Simulation summary

DD-PBE0 on HSE06 geometries run on wurtzite GaN in P63mc, As on N's site next to interstitial F, charge 0, spin 1/2, about Cs symmetry, nucleus: N with 4 Ga at 1.92 to 1.98 Å, 3.17 Å from the atom with the most spin (remark: this charge is never the stable one) finished: ¹⁴N isotropic hyperfine coupling constant = 15.4 MHz, ¹⁴N dipolar HFCC A_dip (A∥ = A_iso + 2A_dip) = 5.30 MHz, CQ(¹⁴N) = 0.47 MHz, net unpaired spin inside the atomic Voronoi polyhedron = 0.101 electrons
DD-PBE0 on HSE06 geometries run on BN in F-43m, Mg on B's site next to interstitial H, charge -1, spin 1/2, about C3v symmetry, nucleus: N with 3 B at 1.50 to 1.51 Å and 1 Mg at 1.85 Å, 2.0 Å from the atom with the most spin, mean of 3 alike (remark: this charge is never the stable one) finished: ¹⁴N isotropic hyperfine coupling constant = 14.9 MHz, ¹⁴N dipolar HFCC A_dip (A∥ = A_iso + 2A_dip) = 3.00 MHz, CQ(¹⁴N) = -3.35 MHz, net unpaired spin inside the atomic Voronoi polyhedron = 0.048 electrons
PBEsol on HSE06 geometries run on aluminium nitride (AlN), Ni dopant on an Al site, charge -1, spin 1, about Cs symmetry, nucleus: N with 3 Al at 1.83 to 1.86 Å and 1 Ni at 2.01 Å, 2.01 Å from the atom with the most spin, mean of 2 alike finished: ¹⁴N isotropic hyperfine coupling constant = 5.61 MHz, ¹⁴N dipolar HFCC A_dip (A∥ = A_iso + 2A_dip) = 2.56 MHz, CQ(¹⁴N) = 0.99 MHz, net unpaired spin inside the atomic Voronoi polyhedron = 0.114 electrons
HSE06 run on quartz-type germanium(IV) oxide, Al dopant on a Ge site adjacent to a N dopant on an O site, charge +1, spin 1/2, about C1 symmetry, nucleus: N with 1 O at 1.33 Å, 1 Ge at 1.92 Å and 1 Al at 1.94 Å, part of the defect and with the most spin finished: ¹⁴N isotropic hyperfine coupling constant = 39.4 MHz, ¹⁴N dipolar HFCC A_dip (A∥ = A_iso + 2A_dip) = 35.1 MHz, CQ(¹⁴N) = 4.67 MHz, EFG asymmetry parameter η = 0.81, net unpaired spin inside the atomic Voronoi polyhedron = 0.665 electrons, site-projected net spin of s character (PAW sphere) = 0.022 electrons
HSE06 run on indium monophosphide (InP), N dopant on a P site adjacent to a P vacancy, charge 0, spin 1/2, about C1 symmetry, nucleus: N with 4 In at 2.22 to 2.25 Å, part of the defect, 2.25 Å from the atom with the most spin (remark: this charge is never the stable one) finished: ¹⁴N isotropic hyperfine coupling constant = 47.8 MHz, ¹⁴N dipolar HFCC A_dip (A∥ = A_iso + 2A_dip) = 3.49 MHz, CQ(¹⁴N) = -0.45 MHz, EFG asymmetry parameter η = 0.35, net unpaired spin inside the atomic Voronoi polyhedron = 0.094 electrons, site-projected net spin of s character (PAW sphere) = 0.016 electrons
DD-PBE0 on HSE06 geometries run on beta-Si3N4 in P63/m, Mg on Si's site next to Si on N's site, charge 0, spin 1/2, on the N site with 3 Si at a mean 1.73 Å, about Cs symmetry, nucleus: N with 3 Si at 1.72 to 1.77 Å, 4.57 Å from the atom with the most spin finished: ¹⁴N isotropic hyperfine coupling constant = 39.2 MHz, ¹⁴N dipolar HFCC A_dip (A∥ = A_iso + 2A_dip) = 4.16 MHz, CQ(¹⁴N) = -2.01 MHz, net unpaired spin inside the atomic Voronoi polyhedron = 0.089 electrons
PBEsol on HSE06 geometries run on sinoite (disilicon dinitride oxide), Bi dopant on a Si site, charge 0, spin 1/2, about C1 symmetry, nucleus: N with 2 Si at 1.70 to 1.71 Å and 1 Bi at 2.10 Å, 3.35 Å from the atom with the most spin finished: ¹⁴N isotropic hyperfine coupling constant = 17.5 MHz, ¹⁴N dipolar HFCC A_dip (A∥ = A_iso + 2A_dip) = 4.64 MHz, CQ(¹⁴N) = -2.35 MHz, net unpaired spin inside the atomic Voronoi polyhedron = 0.087 electrons
DD-PBE0 on HSE06 geometries run on carbon (C) in Fd3̄m, substitutional N dopant adjacent to a substitutional Sn dopant, charge 0, spin 1/2, about Cs symmetry, nucleus: N with 2 C at 1.41 Å and 1 Sn at 1.85 Å, part of the defect, 2.01 Å from the atom with the most spin finished: ¹⁴N isotropic hyperfine coupling constant = 128 MHz, ¹⁴N dipolar HFCC A_dip (A∥ = A_iso + 2A_dip) = 10.1 MHz, CQ(¹⁴N) = 3.96 MHz, net unpaired spin inside the atomic Voronoi polyhedron = 0.193 electrons
PBEsol on HSE06 geometries run on monoclinic HfO2 in P21/c, Nb on Hf's site next to interstitial N, charge -1, spin 1/2, about C1 symmetry, nucleus: N with 1 O at 1.43 Å, 1 Nb at 2.10 Å and 2 Hf at 2.12 to 2.18 Å, part of the defect, 2.1 Å from the atom with the most spin (remark: this charge is never the stable one) finished: ¹⁴N isotropic hyperfine coupling constant = -2.68 MHz, ¹⁴N dipolar HFCC A_dip (A∥ = A_iso + 2A_dip) = 1.25 MHz, CQ(¹⁴N) = 6.84 MHz, net unpaired spin inside the atomic Voronoi polyhedron = 0.029 electrons
PBEsol on HSE06 geometries run on hexagonal La2O3 in P-3m1, Ge on La's site next to N on O's site, charge +1, spin 1/2, on the O site with 4 La at a mean 2.39 Å, about C1 symmetry, nucleus: N with 1 Ge at 1.83 Å and 4 La at 2.61 to 3.26 Å, part of the defect and with the most spin (remark: this charge is never the stable one) finished: ¹⁴N isotropic hyperfine coupling constant = 18.3 MHz, ¹⁴N dipolar HFCC A_dip (A∥ = A_iso + 2A_dip) = 30.5 MHz, net unpaired spin inside the atomic Voronoi polyhedron = 0.706 electrons